compound & system & method & remark & result \\
\hline
bare Ir(111) & reaction CoCp2 → Co(C5H5)* + C5H5* (dissociative adsorption), 1.02 nm² cell & rev-vdW-DF2//r2SCAN+rVV10 & r2SCAN+rVV10 missed its lab check on barriers; a higher saddle may lie on the way; the saddle covers only a later part of the step; the saddle may be that of another motion & activation energy from the adsorbed state 0.85 eV; TS energy vs. separated reactants -0.84 eV \\
α-cristobalite SiO2(101) with 4.9 Si-H per nm² & etch step (*O)3SiH + H2O(g) → (*O)2SiH(OH) + *OH (H2O breaking the Si-O back bond), 1.63 nm² cell & HSE06-D3(BJ)//r2SCAN+rVV10 with a CCSD(T) cluster correction & r2SCAN+rVV10 missed its lab check on barriers & activation energy from the adsorbed state 1.65 eV; E$_{TS}$ (relative to separated reactants) 1.44 eV; reverse barrier 0.87 eV; overall activation energy (maximum energy increase from any state to any subsequent state) 1.65 eV \\